Calculated properties

BaCu$_8$P$_4$ (space group I4/m), (350) surface, outermost layer Cu$_2$P$_2$, subsurface BaCu$_4$ by DFT (r2SCAN) → WF 4.47 eV